With r²SCAN+U and HSE06, we obtain for warwickite-type MgFeO(BO3) a total (electronic + ionic) dielectric constant of 11.8. Calculations on ordered ZnSe0.8S0.2 in P3m1, #156 (at 300 K) with r2SCAN yield a κph of 13 W m-1 K-1, a monoisotopic lattice thermal conductivity of 14 W m-1 K-1, a lattice contribution to the thermal conductivity with 100 nm grains of 5.6 W m-1 K-1, a lattice thermal diffusivity of 7.5 mm²/s, a ρc_v of 1.76 MJ/(m³ K) and a Cv-weighted anharmonic phonon linewidth as % of frequency of 1.3. With r2SCAN, we obtain for AgPd(BF4)F2 in P1, #1 (remark: signs depend on the cell's orientation) a piezoelectric stress coefficient e11 of -0.03 C/m², a piezoelectric stress coefficient e12 of 0.01 C/m², a piezoelectric stress coefficient e13 of 0.18 C/m², a piezoelectric stress coefficient e14 of 0.08 C/m², a piezoelectric stress coefficient e15 of 0.06 C/m² and a piezoelectric stress coefficient e16 of 0.00 C/m². Calculations on Ca4Ir7Sb6 in Im-3m, #229 with r2SCAN yield a vF,rms of 0.26 ×10⁶ m/s, a logarithmic average phonon frequency ω_log of 13 meV, a ħω̄_2 of 15 meV, a λ⟨ω²⟩ of 89 meV², a phonon energy at which the cumulative electron-phonon coupling λ(ω) reaches half its total of 12 meV and a maximum phonon energy of 31 meV.